First-principles data

## short-circuited Mo(110)/Pca2_1-ZrO2(001)/Mo(110) heterostructure, 8 cation planes thick, bcc Mo strained to fit the film, abrupt single-domain model, polarization counted from cubic fluorite, with 1 O added for each outermost cation at its top interface, polarized away from the top interface, at the interface that the polarization points away from
r2SCAN+rVV10 results
remark: not checked against measurements
out-of-plane separation Δz between the film's outermost cations and the electrode's terminating plane: 3.10 Å
buckling of the interfacial electrode plane: 0.34 Å
Bader charge per unit area of the electrode half nearer the interface: 9.48 e/nm²
average Bader charge per O atom in the film's outermost O layer: -1.16 e
largest outward offset of the film's O from its terminal cation layer: 1.90 Å

## Nb (space group Im-3m), interstitial O next to a vacancy of Nb
r2SCAN results
Ω_rel (supercell size: 216 sites): -4.4 Å^3
nearest defect atom–Nb distance: 2.12 Å
separation between the O defect and the vacancy center: 1.59 Å
Bader charge on the O point-defect atom: -1.34 e

## Ga-Zn-O in the amorphous phase (Ga:Zn at. ratio 2:1), Zn atom (bonded to 4 O; 3.72 Å from the defect) at interstitial H (charge +1; as a hydroxyl; nearest metals Ga at 2.3 Å, Ga at 2.4 Å, Ga at 2.6 Å, Zn at 2.6 Å and Zn at 3.0 Å)
HSE06 on r2SCAN geometries results
remark: such values missed their lab check; a learned potential made the glass
QCC C_Q for Zn-67: 25.0 MHz

## clean TiN(100) slab, In atom (bonded to 3 Cl) of intact adsorbed InCl3, coverage 0.86 per nm²
r2SCAN on r2SCAN+rVV10 geometries results
remark: partly dissociated, with a bond stretched by over 18%
In Bader charge (ground state): 0.72 e

## the reaction MoO2(CH3)I* + H* → MoO2I* + CH4* on Mo(111)
rev-vdW-DF2 results
remark: this method puts whole depositions too far uphill; a pose with a barely broken bond is lower
surface reaction energy ΔE, each adsorbate in its own cell: 0.07 eV

## cubic dysprosium(III) oxide, substitutional Au on the Dy site, on the 24d site with 6 O neighbours at a mean 2.28 Å
HSE06 results
remark: this charge state isn't settled
nearest-neighbour Au–O distance, charge state +3: 1.99 Å
off-center displacement of Au (charge state +3): 0.81 Å

## BN (boron nitride) (space group F-43m), substitutional La on the B site, charge +2, no free-carrier scattering, 1e20 defects/cm³
r2SCAN + T-matrix and Boltzmann transport results
remark: this method missed its lab check on dopants that give free carriers; the defect's scattering is probably a little low
κL reduction at 300 K: 70 %
thermal resistivity increment ΔW (300 K): 2.9 m K/kW

## TS1 structure for attack of H3PO4 on Si(OH)3-N(CH3)SiH3 (a molecular model of SiCN) leading to Si–N cleavage in water, 3 further explicit waters, etchant at 1 mol/L, associative path; at this point: Si-O forms
ωB97M-V/SMD//B3LYP-D4 results
Wiberg index of the scissile Si–N bond to the leaving group: 0.51
IAO-derived charge of the silicon center: 1.87 e
net atomic charge of the leaving N from IAO population analysis: -0.79 e
Wiberg index for the partially formed Si-O bond: 0.16

## an O vacancy with added H near the interface of SiO2 on the polar faces of GaN, 5.8 Å into the amorphous SiO2 from interface 1, the Ga face, (0001), of GaN against SiO2
HSE06 results
remark: one site in one model; the passivant doesn't stay bonded at the defect; the defect moves or rebonds away from this site; not checked against measurements
binding energy (BE) relative to gas-phase atomic H (EF − E_VBM = 0 in GaN, positive means bound): 4.94 eV
H binding energy Eb (free-atom reference, positive if bound, EF at GaN midgap): 3.33 eV

## reaction Mo(N(CH3)2)4* → Mo(CH3NCH2)(N(CH3)2)3* + H* on Si-terminated tetragonal MoSi2(112) precovered with 6.1 Cl per nm², 1.65 nm² cell
RPBE//rev-vdW-DF2 results
remark: the surface itself rearranges; includes a transfer of charge that depends on the cell, and is probably overstated; the layer rearranges into a higher form than its reference, and a lower one may exist; the search may have missed a lower arrangement of the layer; may include a further rebuilding of the surface
energy barrier for the surface reaction from the adsorbed initial state: 4.49 eV

## amorphous oxide with a metal composition of In:Ga:Zn = 1:1:2, O atom (bonded to 1 In, 1 Ga and 2 Zn; 3.09 Å from the defect) at an O vacancy (charge 0; the missing O was bonded to 2 In and 2 Zn; nearest metals Zn at 1.6 Å, In at 1.9 Å, In at 2.4 Å, Zn at 2.6 Å and Ga at 3.3 Å)
LAK on r2SCAN geometries results
remark: such values missed their lab check; a learned potential made the glass
electric quadrupole coupling constant C_Q of the O-17 nucleus: -1.70 MHz

## wurtzite gallium(III) nitride (space group P6_3mc), Ge–vacancy complex (Ge(Ga)–V(N)), net spin 1 μB at charge +1 and 0 μB at charge 0
r2SCAN + one-dimensional multiphonon theory with HSE06 coupling results
remark: other routes probably dominate; such values missed their lab check badly, and real capture can be far faster
direct MPE electron capture cross section at 300 K (initial charge +1): 5.7e-15 cm²
hole capture cross-section σp at 300 K via direct multiphonon emission, defect charge q = 0 before capture: 2.2e-24 cm²

## H interstitial in low-density amorphous InGaZnO4 (5.24 g/cm³), 168-atom sample no. 2
r2SCAN + transition-state theory results
remark: a learned potential made the glass; not checked against measurements
kinetic isotope effect for diffusion, DH/DD, at 100 °C: 2.6

## zircon-type hafnium orthosilicate, F–P complex (F(O)–P(Si)), in its lowest form at each charge
r2SCAN results
remark: the pair may not be bound; not checked against measurements
lowest of the three principal elastic dipole components, charge +2, Fermi level pinned to the VBM (positive = lattice dilation): -0.5 eV
median eigenvalue of Pij for q = +2 and EF = Ev (positive = lattice expansion): 0.4 eV
P_max(q = +2, EF = E_VBM), largest eigenvalue of the elastic dipole tensor (positive = expansion): 4.7 eV

## polar Pca2_1 HfO2(001) slab between two RuAl(110) electrodes held at the same potential, 8 cation planes thick, CsCl-type RuAl strained to fit the film, abrupt single-domain model, polarization counted from cubic fluorite, polarized from bottom to top, with one O moved from the film's outermost layer into the electrode at the top interface, one per 79 Å², neutral cell
PBEsol on r2SCAN+rVV10 geometries results
remark: the same calculation in r2SCAN+rVV10 missed its lab check
energy with that O displaced into the electrode, relative to leaving it in place: 2.26 eV

## atomic nitrogen occupying a subsurface interstice of aluminum/nickel-terminated NiAl(110), the most weakly bound atom of an adsorbed layer of 10.0 N atoms/nm² (7 per cell), with the others left on the surface, most stable site up to 2.15 Å deep
r2SCAN+rVV10 on rescaled rev-vdW-DF2 geometries results
remark: the same calculation in rev-vdW-DF2 missed its lab check on pure metals; the layer reconstructs the surface, and other reconstructions may be lower; reference state: metastable, as a structure with a displaced host atom lies over 1 eV lower
energy with respect to surface-adsorbed N: 0.78 eV

## unsupported 5-cation-layer HfO2 (111) slab cleaved from the centrosymmetric orthorhombic Pbcn phase, indexed on a 4.9 × 5.7 × 5.2 Å cell, at -3% biaxial strain, bare
PBEsol in Quantum ESPRESSO on r2SCAN+rVV10 geometries results
remark: not checked against measurements; it may have no barrier to the lower form; only metastable
surface energy γ (mean of both faces, relative to the equally strained crystal): 1.3 J m-2

## (2×1) reconstruction of clean Si(001), band of the Si-Ge stretch of GeH3 bonded to Si (mixed with the motion of the slab's own bonds; one mode per cell) at the reacting site after the step GeH4(g) → GeH3* + H* (at the two atoms of one dimer (bare Si and bare Si)), 2.4 nm² cell
PBEsol results
remark: the product may have lower forms
mean bond distance of the stretching bonds: 2.386 Å

## shorted thin-film capacitor of wurtzite-structured Al0.67Sc0.33N(0001) with Ti-terminated TiN(111) as top and bottom electrodes, 8 cation planes thick, ordered alloy with zigzag chains of the rarer cation, rock-salt TiN strained to fit the film, abrupt single-domain model, with Ta in place of the metal of the electrode's first plane at its top interface, at the top electrode
PBEsol with a finer k-mesh on r2SCAN+rVV10 geometries results
remark: the same calculation in r2SCAN+rVV10 missed its lab check; the electrode is strained by up to 5.6%; an electrode reconstructed; includes any change in the interface's bonding
change in electron barrier height on polarisation reversal (pointing away from the electrode minus towards it): -0.79 eV

## Ga-Zn-O in the amorphous phase (Ga:Zn at. ratio 5:1), Ga atom (bonded to 5 O; 3.99 Å from the defect) at an O vacancy holding one H (charge -1; as H on metal; the missing O was bonded to 2 Ga and 1 Zn; nearest metals Ga at 1.6 Å, Ga at 1.6 Å, Zn at 2.3 Å, Ga at 2.9 Å and Ga at 3.1 Å)
LAK on r2SCAN geometries results
remark: such values missed their lab check; a learned potential made the glass; metals trap two of the electrons
C_Q(⁷¹Ga): -9.0 MHz

## amorphous oxide with a metal composition of In:Ga:Zn = 5:1:6, O atom (bonded to 3 In and 1 Zn; 2.50 Å from the defect) at an O vacancy with one H 2.0 Å away (charge -1; as H on metal; the missing O was bonded to 1 In, 1 Ga and 1 Zn; the metals nearest to the vacant site are Zn at 1.6 Å, Ga at 1.7 Å, In at 2.3 Å, Zn at 3.4 Å and In at 3.4 Å)
HSE06 on r2SCAN geometries results
remark: such values missed their lab check; a learned potential made the glass; it may ionize in a larger cell; metals trap two of the electrons, and in HSE06 such forms are almost never as stable as charge +1
electric quadrupole coupling constant C_Q of the O-17 nucleus: -1.49 MHz

## HfO2:(Sc,Mo) in the polar Pca2₁ phase, on 12.5% and 6.25% of cation sites respectively, stress-free, one quasi-random Hf26Sc4Mo2O64 cell, single domain, axis 1 the long one and 3 along the polarization as counted from fluorite
HSE06 results
remark: not checked against measurements
piezoelectric tensor component e33: -1.75 C m⁻²
piezoelectric tensor component e31: -2.94 C m⁻²
piezoelectric tensor component e32: -1.80 C m⁻²
piezoelectric tensor component e15: -0.55 C m⁻²
piezoelectric tensor component e24: 0.40 C m⁻²

## Ga-Zn-O in the amorphous phase (Ga:Zn at. ratio 1:5), Zn atom (neighbours O at 1.89, 1.97 and 2.12 Å; H at 1.62 Å; nearest metal Zn at 2.77 Å; 1.62 Å from the defect) at interstitial H (charge -1; as H on metal; nearest metals Zn at 1.6 Å, Zn at 1.8 Å, Zn at 3.0 Å, Zn at 3.0 Å and Zn at 3.2 Å)
LAK ΔSCF on r2SCAN geometries results
remark: not checked against measurements; a learned potential made the glass; usually not the lowest form at this charge; without the cell's charged background, about 0.2 eV higher per unit of positive charge
Zn 2p binding energy relative to the average for zinc in the defect-free film: -0.01 eV

## Co (space group P63/mmc), randomly placed interstitial N atoms, 12.0 per 100 lattice sites, begun with parallel moments, atoms at rest, averaged over directions
r2SCAN + Kubo-Greenwood on PBEsol geometries results
remark: not checked against measurements; functionals differ widely on it; this functional tends to overestimate metals' moments
residual resistivity ρ_↑ of the spin channel parallel to the initial magnetic moments: 230 μΩ·cm
single-spin-channel residual resistivity ρ0 (spin antiparallel to the initial magnetisation): 170 μΩ·cm

## amorphous In-Ga-Zn oxide (In:Ga:Zn = 2:1:3), Zn atom (bonded to 4 O at 1.95 to 2.05 Å), defect-free, quenched sample 3
r2SCAN with semicore states results
remark: such values missed their lab check; a learned potential made the glass
QCC C_Q for Zn-67: -18.5 MHz

## the reaction Rh(acac)(cod)(g) → Rh(s) + cod(g) + 4/5 Hacac(g) + 3/10 C2H2(g) + 2/5 CO(g), Hacac: acetylacetone (enol), acac: acetylacetonate, cod: 1,5-cyclooctadiene
CCSD(T) with measured sublimation enthalpies results
ΔH_rxn(298 K): 0.99 eV

## single-silanol-terminated (101) surface of α-cristobalite SiO2 with a hydroxyl density of 4.9 nm⁻², etch step (*CH2)Si(CH3)3 + HF(g) + H2O(g) → *CH3 + H2O(g) + SiF(CH3)3(g) (HF breaking the last Si-C back bond, with H2O as the proton's relay), 1.63 nm² cell
HSE06-D3(BJ)//r2SCAN+rVV10 with a ωB97M-V cluster correction results
remark: not checked against measurements
pre-reaction coadsorption energy of the two molecules (negative values indicate binding): -1.31 eV
energy of reaction for infinitely separated reactants and products: -1.25 eV
ΔE (separated reactants → adsorbed products): -2.04 eV
total desorption energy of the two gaseous products: 0.79 eV

## Si2N2O (space group Cmc21), Ge on Si's site, net spin 0 μB at charge 0 and 1 μB at charge -1
HSE06 results
remark: one charge is never the lowest (negative U); from an extrapolated curve; such values missed their lab check
relaxation energy in charge state -1, from the equilibrium geometry of charge state 0: 1.98 eV
HR factor, q = -1, starting at the q = 0 geometry: 48

## N added to a regular Si-Si bond near the interface of SiO2 on Si-strained Si0.75Ge0.25(001), 1.6 Å into the Si0.75Ge0.25 from interface 1
r2SCAN results
remark: one site in one model; shallow levels aren't counted; the defect moves or rebonds away from this site; its rebonding leaves an atom further out short of a bond
stable charge state at the VBM of Si0.75Ge0.25: 1 e
most stable defect charge when the Fermi energy is at the bottom of the Si0.75Ge0.25 conduction band: -1 e

## 4H-SiC(0001) passivated with one OH group per surface silicon, band of the bend of OH bonded to Si (9 modes per cell) at the reacting site before the step O-H* + MoO2Cl2 → O-MoO2Cl* + HCl, 1.0 nm² cell
rev-vdW-DF2 results
remark: an idealized termination
intensity-weighted ⟨ν̃_harm⟩: 1036 cm⁻¹

## β-Si3N4(0001) surface with 6.0 NH2 groups and 6.0 NH groups per nm², etch step (*N)2(*NH)Si(OH) + H2O(g) + H2O(g) → (*N)(*NH)Si(OH)2 + *NH + H2O(g) (H2O breaking the Si-N back bond (to *N), with a second H2O as the proton's relay), 1.50 nm² cell
rev-vdW-DF2//r2SCAN+rVV10 results
remark: r2SCAN+rVV10 missed its lab check on barriers; a lower path may exist
activation energy from the adsorbed state: 2.01 eV
barrier height relative to the separated reactants: 0.99 eV
reverse barrier height measured from the adsorbed product state: 0.27 eV
overall barrier height (greatest energy of any state above any preceding one, desorption steps included): 2.05 eV

## zinc-blende cadmium telluride (space group F-43m), F–vacancy complex (F(Te)–V(Cd)), in its lowest form at each charge
r2SCAN results
remark: not checked against measurements
lowest of the three principal elastic dipole components, charge +1, Fermi level pinned to the VBM (positive = lattice dilation): -7.3 eV
median eigenvalue of Pij for q = +1 and EF = Ev (positive = lattice expansion): 0.1 eV
P_max(q = +1, EF = E_VBM), largest eigenvalue of the elastic dipole tensor (positive = expansion): 1.8 eV